Calculated properties

HSE06 ΔSCF on r2SCAN+rVV10 geometries gives a surface Si atom (bonded to 3 C, and to F of the adsorbate; 0.1 Å below the adsorbate-free surface's top heavy atom) beside reacted F2 (split into F (on Si) and HF (with H from the slab, with no bond to the surface)) on 4H-SiC(0001) with a full monolayer of hydrogen atop the surface silicon atoms (areal coverage of 1.02 per square nanometer) (remark: other products may be lower) a Si 2p3/2 binding energy (referenced to the vacuum level of the adsorbate-free surface, calibrated to one measured line) of 106.47 eV and a ΔEB(Si 2p3/2) relative to the substrate line of 0.83 eV.
r2SCAN ΔSCF on r2SCAN+rVV10 geometries predicts that a Si atom (in C4H12NO3Si; bonded to O, N and C, and to O of the surface) of the adsorbed product of the step O-SiMe2(NMe2)* + O3 → O-SiMe(NMe2)(OOOMe)* (earlier: SiMe2(NMe2)2 binds at O-H and loses NMe2 as HNMe2) on α-cristobalite SiO2(101) slab with single (Q3) silanols at a coverage of 4.9 nm⁻² (areal coverage of 0.61 per square nanometer) (remark: its lab check passed, but had no case like this; the product may have lower forms) has a Si 2p3/2 binding energy (referenced to the vacuum level of the adsorbate-free surface, calibrated to one measured line) of 107.37 eV, a ΔEB(Si 2p3/2) relative to the substrate line of -1.27 eV, a Si 2p3/2 CLS in the initial-state approximation, relative to the substrate peak of -1.01 eV and a relaxation contribution to the Si 2p3/2 chemical shift with respect to the substrate peak of -0.26 eV.
HSE06 ΔSCF on r2SCAN+rVV10 geometries predicts that a surface Si atom (bonded to 3 N, and to Cl of the adsorbate; 0.3 Å above the adsorbate-free surface's top heavy atom; one of 2 alike) beside intact adsorbed BCl3 on clean β-Si3N4(10-10) surface (areal coverage of 0.76 per square nanometer) (remark: its lab check passed, but had no case like this; at best metastable, as a reacted form is lower; a bond of the surface opens) has a Si 2p3/2 binding energy (referenced to the vacuum level of the adsorbate-free surface, calibrated to one measured line) of 108.89 eV and a ΔEB(Si 2p3/2) relative to the substrate line of 1.45 eV.
r2SCAN ΔSCF on r2SCAN+rVV10 geometries predicts that a surface Si atom (bonded to 3 Si, and to Si of the adsorbate; 1.5 Å below the adsorbate-free surface's top heavy atom) beside reacted SiCl2 (turned into Cl2HOSi (with OH from the slab, on Si)) on (OH + H)/Si(100)-(2×1) (one pair per dimer, all OH on one side of the row) (areal coverage of 0.85 per square nanometer) (remark: its lab check passed, but had no case like this; the surface is metastable, as it has a lower form; other products may be lower) has a Si 2p3/2 binding energy (referenced to the vacuum level of the adsorbate-free surface, calibrated to one measured line) of 103.73 eV, a ΔEB(Si 2p3/2) relative to the substrate line of 0.16 eV, a Si 2p3/2 CLS in the initial-state approximation, relative to the substrate peak of 0.04 eV and a relaxation contribution to the Si 2p3/2 chemical shift with respect to the substrate peak of 0.12 eV.
r2SCAN ΔSCF on r2SCAN+rVV10 geometries predicts that a surface Si atom (bonded to 3 Ge, and to O of the adsorbate; 1.6 Å below the adsorbate-free surface's top heavy atom) beside reacted N2O (split into N2 (with no bond to the surface) and O (on Si)) on uncovered (100) face of Si0.5Ge0.5, reconstructed into asymmetric dimers with primitive (2×2) periodicity (areal coverage of 0.82 per square nanometer) (remark: one random arrangement of the alloy; other products may be lower) has a Si 2p3/2 binding energy (referenced to the vacuum level of the adsorbate-free surface, calibrated to one measured line) of 104.95 eV, a ΔEB(Si 2p3/2) relative to the substrate line of 0.74 eV, a Si 2p3/2 CLS in the initial-state approximation, relative to the substrate peak of 0.55 eV and a relaxation contribution to the Si 2p3/2 chemical shift with respect to the substrate peak of 0.19 eV.
RPBE ΔSCF on r2SCAN+rVV10 geometries predicts that a surface Si atom (bonded to 4 Ni and Si, and to N of the adsorbate; 0.1 Å above the adsorbate-free surface's top heavy atom) beside intact adsorbed SiH2(NEt2)2 on bare NiSi(010), in the setting Pnma, whose b is the shortest axis (coverage 0.44 per nm²) (remark: its lab check passed, but had no case like this; the thin slab distorts; the surface is metastable, as it has a lower form) has an EB(Si 2p3/2) (EF = 0, calibrated to one experimental line) of 100.19 eV and a ΔEB(Si 2p3/2) relative to the substrate line of 0.51 eV.